rev-vdW-DF2 predicts that an ordered monolayer of the carboxylic acid C9H18O2 (R-COOH → RCOO* + H*, R = octyl, H* on a surface anion) on bare tetragonal SrTiO3(001), TiO2-ended (3.3 molecules per nm², 1 per cell) (remark: this kind of calculation missed its lab check) has a ML thickness (top atom of uncoated substrate to top atom of film, leaving out H) of 8.4 angstrom.
rev-vdW-DF2 predicts that an ordered monolayer of the carboxylic acid C13H23F3O2 (R-COOH → RCOO* + ½ H2, R = 12,12,12-trifluorododecyl) on clean TiN(100) surface (4.48 molecules per nm², 2 per cell) (remark: this kind of calculation missed its lab check) has a ML thickness (top atom of uncoated substrate to top atom of film, leaving out H) of 16.0 angstrom.
rev-vdW-DF2 predicts that an ordered monolayer of the carboxylic acid C19H38O2 (R-COOH → RCOO* + ½ H2, R = octadecyl) on bare Cu(110) surface (3.72 molecules per nm², 1 per cell) (remark: this kind of calculation missed its lab check) has a ML thickness (top atom of uncoated substrate to top atom of film, leaving out H) of 18.1 angstrom.
rev-vdW-DF2 gives an ordered monolayer of the amine C12H27N (R-NH2 → RNH2*, R = dodecyl) on bare Ir(111) (4.49 molecules per nm², 2 per cell) (remark: this kind of calculation missed its lab check) a ML thickness (top atom of uncoated substrate to top atom of film, leaving out H) of 14.3 angstrom.